According to r2SCAN, La5InS8 (I-4) has an electron density of states mass of 0.94 m_e, an effective density of conduction states at 300 K of 2.3e+19 per cm³, a distance to the next conduction band of 0.24 eV, a hole mass of 0.90 m_e, a hole density of states mass of 1.4 m_e and an effective density of valence states at 300 K of 4.1e+19 per cm³.